Simulation summary

## Sn2SiO6 (P42/mnm)
DFT (PBE) results
B0: 199 GPa

## Ba3AsI3 (I4132)
PBEsol, quasi-harmonic to first order results
average linear thermal expansion coefficient at 300 K (PBEsol): 17.1 ×10⁻⁶ K⁻¹
average αL (PBEsol, 300–1000 K): 17.3 ×10⁻⁶ K⁻¹
average Grüneisen parameter at 300 K (PBEsol): 0.85
PBEsol thermal pressure coefficient at 300 K: 0.77 MPa/K

## Rh4LuNaB4 (F222)
DFT (r2SCAN) results
atomic volume: 14 A^3/atom

## MnK2S6 (R-3), transition: Néel
PBE force theorem results
Curie–Weiss temperature from the magnetic force theorem: -325 K
force-theorem magnon bandwidth: 74 meV
spin-wave velocity (magnetic force theorem): 36.3 km s⁻¹

## Ce3PaSc2 (I41/amd)
DFT (r2SCAN) results
shear modulus of elasticity: 25.2 GPa
Young's modulus (Y): 63 GPa

## Zr2BaF10 (C2/m)
PBE0 results
theoretical Eg^dir: 9.88 eV
density: 3.75 g/cm³
experiment: Zr2BaF10 (β): density = 4.35 g/cm³

## CsGdGeS4 (P21)
r2SCAN+rVV10 results
atomic volume: 27 A^3/atom

## Ni16Mn6Si7 G-phase
DFT (r2SCAN) results
net magnetic moment μ: 0.0 μ_B/atom

## CdCs2ICl3 (P21/m)
hybrid DFT (HSE06) results
theoretical energy gap: 4.7 eV

## KTl2CrF6 (Fm-3m)
r2SCAN+U results
net magnetic moment μ: 0.3 μ_B/atom

## SnBaLi2 (Fm-3m)
the RPA on formation and cohesion (on PBEsol's orbitals) results
RPA atomization energy per atom: 2.46 eV atom⁻¹

## Ga4Hf4LuAs (Pmmn)
DFT (r2SCAN) results
B0: 119 GPa

## GaNiTa5P (Fmmm), non-spin-polarized
DFT (r2SCAN) results
atomic volume: 16 A^3/atom

## PdNa2H3 (Immm)
r2SCANh results
net magnetic moment μ: 0.0 μ_B/atom

## ordered Hf0.5Zr0.5N (P4/mmm)
DFT (r2SCAN) results
atomic volume: 12 A^3/atom

## BAsO3 (R3c)
r2SCAN+rVV10 results
net magnetic moment μ: 0.0 μ_B/atom

## AsHBr2 (P21)
r2SCAN+D4 results
net magnetic moment μ: 0.0 μ_B/atom

## LiGaO2 (Pna21)
G0W0 from r2SCAN, before the exciton results
theoretical G₀W₀ quasiparticle gap (excitonic effects neglected): 6.13 eV

## AsClF4 (Cmcm)
r2SCAN+D4 results
formation energy: -1.9 eV atom⁻¹

## TlAlTe2 (I-42d)
HSEsol results
theoretical Eg^dir: 2.31 eV
density: 6.06 g/cm³
E_compound − E_competing phases: 82 meV per atom

## FeZn3S4 (P-4m2)
hybrid DFT (HSE06) results
theoretical energy gap: 2.8 eV

## FeK2IO6 (P-3m1)
r2SCAN+U results
net magnetic moment μ: 0.0 μ_B/atom

## Co2ZrSi2 (I4/mmm)
DFT (r2SCAN) results
B0: 200 GPa

## FeNi3BaO8 (C2/m)
r2SCAN+U results
formation energy: -1.4 eV atom⁻¹